Within HSE06 (relaxed in HSE06), oxygen interstitial defect in amorphous In-Ga-Zn oxide of metal composition In:Ga:Zn = 1:2:1 (at a site where it rests at charge 0 as a peroxide ion, with O bonded to Zn at 2.08 Å, Ga at 2.17 Å, In at 2.22 Å, and O bonded to Ga at 2.12 Å, In at 2.18 Å, Fermi level at the conduction band minimum, against ½O2) (remark: a learned potential made the glass; not checked against measurements, and a related check on crystals missed; one site in one model; a lower form of another sort isn't counted) is found to have an energy required to form the defect in charge state -1 of 0.45 eV. N on O's site in amorphous InGaZnO4 of low density (5.24 g/cm³) (at an O site originally bonded to Ga at 1.91 Å, Zn at 1.95 Å, In at 2.17 Å, Fermi level at the conduction band minimum, against ½N2 and ½O2) was studied in r2SCAN (remark: a learned potential made the glass; not checked against measurements, and a related check on crystals missed; a single hole may be bound too weakly; one site in one model), where its energy required to form the defect in charge state 0 equals 4.37 eV.